Computed values

[HSE06-D3(BJ)//r2SCAN+rVV10] H-terminated Si(111) with one H per top-layer Si atom, etch step (*Si)Ge(OH)3 + H2O(g) → *SiH + Ge(OH)4(g) (H2O breaking the last Ge-Si back bond), in-plane supercell area: 1.15 nm2 (remark: r2SCAN+rVV10 missed its lab check on barriers): activation barrier (from the adsorbed state) = 1.96 eV, transition-state energy (relative to the separated reactants) = 1.50 eV, reverse barrier (from the adsorbed products) = 1.38 eV
[ωB97M-V//r2SCAN+rVV10] methylated amorphous SiO2 (a model of SiOCH), with 2.8 Si-CH3 and 1.4 OH per nm², reaction O-H* + SiHCl3 → O-SiCl3* + H2, 1.45 nm² cell (remark: r2SCAN+rVV10 missed its lab check on barriers; one patch of a glass that a learned potential made; the slab may have a lower form): activation barrier (from the adsorbed state) = 1.77 eV, transition-state energy (relative to the separated reactants) = 1.23 eV